DFT results

| Compound | Space group | Case | Method | Remark | Result |
|---|---|---|---|---|---|
| Fe1 O12 P3 Sr1 Ti1 | R3c | - | PBEsol+DMFT at 600 K | - | share of the density of states projected onto magnetic ions at the poorer edge of that gap 0.00 % |
| Sr9Cu2Zn4O14 | C2/m | - | DD-r²SCANH with spin-orbit coupling | - | offset of the lowest direct gap above the band gap computed with DD-r²SCANH 0.16 eV |
| Fe1 Si3 V12 | Pmmm | - | r2SCAN meta-GGA | the magnetic order is undecided | total magnetic moment per atom 0.03 μB/atom |
| CaSiO3-walstromite | - | - | r²SCAN+rVV10 | - | total magnetic moment per atom 0.00 μB/atom |
| VTcOF5·4H2O | P21 | element: V | PBEsol+U+V (U and V by linear response) | - | maximum local magnetic moment (PBEsol+U+V) 1.45 Bohr magnetons |
| Hf2 O6 Ti1 | P42/mnm | - | HSE06 hybrid DFT | - | calculated direct band gap 4.36 eV |
| Cu3 Mg1 O14 V4 | P1 | - | r²SCAN+U | - | ρ 3.63 g/cm³; ΔE vs. competing phases 3 meV/atom |
| Cl6 Li3 Sc1 | C2 | - | r2SCAN meta-GGA | - | shear elastic modulus 14 GPa; E-modulus 34 GPa |